DFT results

crystal  symmetry  system  method  result  lab value
rock salt PbTe  -  -  G0W0 with spin-orbit coupling  calculated band gap E<sub>g</sub> 0.31 eV  band gap = 0.3 eV (rock-salt)
orthorhombic In<sub>4</sub>Te<sub>3</sub>  Pnnm, no. 58  treated as non-magnetic  r²SCAN  calculated lowest direct bandgap 0.37 eV  In4Te3 (In4Se3 type, orthorhombic, Pnnm): band gap = 0.48 eV (direct)
monoclinic Hf<sub>3</sub>As(100) surface  C2/c, no. 15  -  r²SCAN  WF 3.30 eV  -
PbRu3O8  Immm  -  r²SCAN  D<sub>calc</sub> 7.73 g/cc; decomposition energy (negative if stable) 78 meV/atom; cohesive energy per atom 4.80 eV atom⁻¹  -